DFT results

Formula  Space group  Case  Method  Remark  Specific surface energy [J m-2]
CaPdCd  Pnma  (100) surface, 10.8 Å film  PET-OMat-S (machine-learned potential)  -  0.89
intermetallic MnPt₂Cu₆(001)  C2/m, #12  11.1 Å film  SevenNet-0 (machine-learned potential)  not the ground state  1.21
Pt7Ni4  P-1  (100) surface, 9.1 Å film  MEAM (force field)  -  2.07
GeSb₂Se₂Te₂(10-11)  R-3m, #166  10.6 Å film  PBEsol  -  0.30
HgSbTeI(010)  Cm, #8  4.2 Å film  PBEsol  -  0.22
intermetallic Sc₃CuAl₂(101)  P4/mmm, #123  9.2 Å film  HISS  doubtful: it includes the strain energy of another functional's geometry  1.65
CoPSe  P213  (001) surface, 11.0 Å film  r2SCAN  -  1.14
In3BAs2Sb2  Cm  (010) surface, 4.2 Å film  PBEsol  -  0.41
intermetallic Y₂IrNi(110)  Fm-3m, #225  9.5 Å film  BLYP  doubtful: it includes the strain energy of another functional's geometry  1.03
intermetallic HfVAu₄(110)  P4/mmm, #123  7.4 Å film  PBEsol  -  1.34
Ta3MnRu2  P4/mmm  (110) surface, 8.6 Å film  r²SCAN+rVV10  -  2.97
niobium cobalt germanide (NbCoGe)  Pnma, #62  (001) surface, 14.2 Å film  PBEsol  -  3.03
ordered Mg₀.₅Cd₀.₅S₀.₅Se₀.₅(11-20)  P3m1, #156  4.2 Å film  r2SCAN  -  0.41
intermetallic SrLa₂Sn₂(100)  P4/mbm, #127  13.5 Å film  AM05  -  1.10
intermetallic Pt₅In(010)  C2/m, #12  8.5 Å film  PET-MAD-S 1.6 (machine-learned potential)  -  2.00
La3In2Ge  P-3m1  (10-10) surface, 18.6 Å film  PBEsol  -  0.97
Cd2ZnSeTe2  Cmc21  (010) surface, 11.4 Å film  r2SCAN  -  0.27
RbAu2PSe4  I222  (010) surface, 4.0 Å film  r²SCAN+SOC  doubtful: it includes the strain energy of another functional's geometry  0.12
intermetallic WRh(110)  P4/mmm, #123  5.8 Å film  LDA  doubtful: it includes the strain energy of another functional's geometry  3.68
Mg3MoN4  C2/m  (100) surface, 9.0 Å film  HSE06  -  0.63
TlAsTe₂(11-20)  R3m, #160  8.3 Å film  HSE06  -  0.09
Mg3IrAu2  P4/mmm  (110) surface, 13.4 Å film  LDA  doubtful: it includes the strain energy of another functional's geometry  1.43
potassium indium bromide (K₄InBr₅)  I4/m, #87  (001) surface, 6.5 Å film  r2SCAN  -  0.12
BaNiSi  Cmce  (001) surface, 15.0 Å film  r2SCAN  -  1.18
scandium iridium boride (Sc₂Ir₆B)  Fm-3m, #225  (111) surface, 13.8 Å film  HSE06  doubtful: it includes the strain energy of another functional's geometry  2.74
Sr3In4Ge2  C2/m  (010) surface, 6.9 Å film  PBEsol  -  0.78
zirconium copper silicide (ZrCuSi₂)  P4/nmm, #129  (100) surface, 3.7 Å film  PBEsol  -  1.92
Cd₃SSeTe(010)  Cc, #9  7.5 Å film  r²SCAN+D4  -  0.38
intermetallic CrIr₂Rh(010)  Ama2, #40  9.3 Å film  MS-B86bl  doubtful: it includes the strain energy of another functional's geometry  2.75
ordered Mg₀.₂Cd₀.₄Hg₀.₄S(100)  Imm2, #44  4.1 Å film  r2SCAN  -  0.34
intermetallic HfRhCuZn(110)  F-43m, #216  10.9 Å film  HSE06  doubtful: it includes the strain energy of another functional's geometry  1.65
ordered Cs₀.₅Li₀.₅CuBr₂(100)  I222, #23  9.8 Å film  r2SCAN  -  0.24